DFT results

Q: What does PBEsol give for Fe$_6$PtCo in P-6m2, no. 187 (remark: not the ground state)?
A: The magnetic moment per atom is 2.20 μB per atom.

Q: What does v2-sregTM give for Fe$_6$VTi$_5$ in Immm, no. 71?
A: The magnetic moment per atom is 0.00 μB per atom.

Q: What does r2SCAN give for ErKS$_2$ in P6$_3$/mmc, no. 194?
A: The magnetic moment per atom is 0.75 μB per atom.

Q: What does PBEsol+SOC give for Al$_2$Cu$_3$Ti$_3$Ni$_2$ in Pm, no. 6?
A: The magnetic moment per atom is 0.10 μB per atom.

Q: What does r2SCAN give for Co2In in P63/mmc?
A: The magnetic moment per atom is 1.12 μB per atom.

Task: estimate the HSE06 result for Fe2InSi in P4/mmm (spins alternating (110) planes).
Answer: magnetic moment per atom 0.00 μB per atom

Q: What does BEEF-vdW give for Pt$_6$CoCr in P4mm, no. 99 ((001) plane strained biaxially by +2%)?
A: The magnetic moment per atom is 0.00 μB per atom.

Task: estimate the r2SCAN result for Cr$_2$FeSrO$_8$ in P-3m1, no. 164 (+2% [11-20] uniaxial strain, lateral dimensions fixed).
Answer: magnetic moment per atom 0.33 μB per atom

Task: estimate the PBEsol result for Fe7Ga in I4/mmm (on the lattice of Fe7Sn).
Answer: magnetic moment per atom 2.05 μB per atom

Task: estimate the LDA result for MnGe$_4$Se$_5$ in I4, no. 79 (remark: not the ground state).
Answer: magnetic moment per atom 0.50 μB per atom

Task: estimate the HSE06 result for In$_5$Al$_3$Pd$_2$Ce in Cm, no. 8 ((100) plane strained biaxially by -3%).
Answer: magnetic moment per atom 0.09 μB per atom

Task: estimate the optB86b-vdW+SOC result for FeIr2Ga in Fm-3m (at 6 GPa).
Answer: magnetic moment per atom 1.04 μB per atom